First-principles data

Mo6TaHf (Amm2, orthorhombic) | r2SCAN meta-GGA | N(E_F) including spin-orbit coupling 0.53 per eV per atom
Sn2Zn2ScY (P63/mmc, hexagonal) | r2SCAN meta-GGA | N(E_F) including spin-orbit coupling 0.16 per eV per atom
Ca3Pt2P4 (C2/m) | r2SCAN meta-GGA | N(E_F) including spin-orbit coupling 0.34 per eV per atom | cohesive energy with SOC 4.50 eV per atom
SnAg2Pd9 (P4/mmm, tetragonal) | r2SCAN meta-GGA | N(E_F) including spin-orbit coupling 0.83 per eV per atom